First-principles data

TiCr₂In in I4/mmm by DFT-r2SCAN → density 6.84 g/cm³, energy above competing phases 15 meV/atom, cohesive energy 3.63 eV/atom, states at Fermi level 0.28 per eV per atom
LuFeAl2 in Cmcm by DFT-PBEsol → bulk modulus 98 GPa